Simulation summary

Within r2SCAN, Zn₂RuMn [P4/mmm] is found to have an atomic volume of 14 Å^3/atom. Ga₂IrSr [Pmmn] was studied in r2SCAN, where its atomic volume equals 22 Å^3/atom. Within r2SCAN, GdAuAl4Ge2 [R-3m] is found to have an atomic volume of 20 Å^3/atom. MnZr₃N [Cmcm] was studied in r2SCAN, where its atomic volume equals 17 Å^3/atom.